hexagonal trisodium phosphide, (0001) slab, 17.5 Å film | PBE | VBM depth below vacuum: 2.65 eV